Computed values

[PBEsol] CaYIr₂Rh₂ [Imm2]: D(E) averaged from about 0.4 eV below to about 0.4 eV above E_F = 0.780 states/eV per atom, polycrystalline shear modulus in the Voigt-Reuss-Hill approximation = 72.77 GPa, E_Hill = 192.4 GPa, highest phonon frequency at q = 0 for the cell used in the calculation = 253.8 cm-1, ΔE_mix vs. F4̄3m CaYIr₄ and F4̄3m CaYRh₄ = -9.615 meV per atom, Poisson's ratio (Voigt–Reuss–Hill average) = 0.322
[HSE06] Ti₅VAl₂C₄ [P3̄m1]: D(E) averaged from about 0.4 eV below to about 0.4 eV above E_F = 0.226 states/eV per atom
[WC] Nb3Mn2Pd [P4/mmm]: D(E) averaged from about 0.4 eV below to about 0.4 eV above E_F = 0.720 states/eV per atom
[LDA (VWN)] SrPdAl₃ [Fmm2]: D(E) averaged from about 0.4 eV below to about 0.4 eV above E_F = 0.468 states/eV per atom